Computed values

[transition-state theory on optB88-vdW//r²SCAN+rVV10] clean W(110) surface, reaction MoO2Cl2 → MoOCl2* + O* at a full inhibitor layer of butanethiol (bound by BuSH → C4H9S* + ½ H2; 6.1 per nm²), less one molecule per cell,, 1.48 nm² surface unit cell, gas-phase pressure of 10 Pa (remark: not checked against measurements; from a constrained structure, not a true saddle; the rate leaves out the wait in a deeper state, so may be far too fast; the reference layer relaxed to a lower form; the top may be a constrained point on the way into the layer; with estimated vibrations): common logarithm of the rate coefficient for the reverse process (per second) at 400 °C = -10.5, log10 of the fraction of impinging molecules that react at 400 °C = -0.2
[transition-state theory on optB88-vdW//r²SCAN+rVV10] amorphous HfO2 with 6.7 OH per 100 Å² of surface, reaction Hf(NMe2)4 → HfC8H24N4(H)* (in which the surface's O-H bond parts, with what it took from the surface in brackets; Hf(NMe2)4 = tetrakis(dimethylamido)hafnium) at a full inhibitor layer of p-toluidine (bound by toluidine + OH* → C7H8N* + H2O; 4.2 per nm²), 1.19 nm² surface unit cell, gas-phase pressure of 10 Pa (remark: not checked against measurements; a higher saddle may lie on the way; a product has no bond to the surface, and might desorb; one patch of a glass that a learned potential made; other bonds change too; with estimated vibrations): common logarithm of the rate coefficient for the reverse process (per second) at 250 °C = -2.3
[transition-state theory on r²SCAN+rVV10] clean Cu(111) surface, reaction C6H5S* + H2O → PhSH + OH* at a full inhibitor layer of benzenethiol (bound by PhSH → C6H5S* + ½ H2; 5.4 per nm²), 1.48 nm² surface unit cell, gas-phase pressure of 10 Pa (remark: this method missed its lab check on layers' densities and losses): common logarithm of the rate coefficient for the reverse process (per second) at 250 °C = 11.7, log10 of the fraction of impinging molecules that react at 250 °C = -9.2
[transition-state theory on rev-vdW-DF2//r²SCAN+rVV10] clean (100) surface of TiN, reaction MoCl5 → MoCl4* + Cl* at a full inhibitor layer of diethyl disulfide (bound by Et2S2 → 2 C2H5S*; 2.8 per nm²), 1.78 nm² surface unit cell, gas-phase pressure of 10 Pa (remark: not checked against measurements; from a constrained structure, not a true saddle; other bonds change too; the top may be a constrained point on the way into the layer; with estimated vibrations): common logarithm of the rate coefficient for the reverse process (per second) at 400 °C = 7.3
[transition-state theory on ωB97M-V//r²SCAN+rVV10] amorphous Al2O3 with 7.2 OH per 100 Å² of surface, reaction O-H* + ZnEt2 → O-ZnEt* + C2H6 (ZnEt2 = diethylzinc) at a full inhibitor layer of aniline (bound by aniline + OH* → C6H6N* + H2O; 4.5 per nm²), less one molecule per cell,, 1.11 nm² surface unit cell, gas-phase pressure of 10 Pa (remark: not checked against measurements; one patch of a glass that a learned potential made; the slab has a lower form; with estimated vibrations): common logarithm of the rate coefficient for the reverse process (per second) at 250 °C = -4.4, log10 of the fraction of impinging molecules that react at 250 °C = -8.7
[transition-state theory on rev-vdW-DF2//r²SCAN+rVV10] (2×1) oxygen-covered Mo(110) surface (½ ML in threefold sites), reaction MoF6 → MoF5* + F*, 1.12 nm² surface unit cell, gas-phase pressure of 10 Pa (remark: this method missed its lab check on sticking probabilities; from a constrained structure, not a true saddle; its electronic state is in doubt; with estimated vibrations): common logarithm of the rate coefficient for the reverse process (per second) at 250 °C = 4.7
[transition-state theory on optB88-vdW//r²SCAN+rVV10] bare Ru(0001), reaction HfCp2Me2 → C12H15Hf* + H* (by C-H scission; HfCp2Me2 = bis(cyclopentadienyl)dimethylhafnium) at a full inhibitor layer of (dimethylamino)trimethylsilane (bound by SiMe3(NMe2) → SiC5H14N* + ½ H2; 1.9 per nm²), less one molecule per cell,, 1.57 nm² cell, gas at 10 Pa (remark: not checked against measurements; an unconfirmed saddle; no path to this product was searched; the inhibitors move aside, over an unknown barrier; with estimated vibrations): common logarithm of the rate coefficient for the reverse process (per second) at 250 °C = 4.9
[transition-state theory on HSE06-D3(BJ)//r²SCAN+rVV10] hexagonal La2O3(0001) surface with a hydroxyl density of 10.0 OH/nm², reaction [C6H6N]* + HfCl4 → Cl* + [C6H6N]HfCl3 at a full inhibitor layer of aniline (bound by aniline + OH* → C6H6N* + H2O; 3.3 per nm²), 1.20 nm² surface unit cell, gas-phase pressure of 10 Pa (remark: not checked against measurements; from a constrained structure, not a true saddle; in the adsorbed product the ligand only bridges to the surface; other bonds change too; the constraint may raise the top; the products lie above the transition state; the slab has a lower form; the surface has many forms, and lower ones may exist; with estimated vibrations): common logarithm of the rate coefficient for the reverse process (per second) at 250 °C = 4.4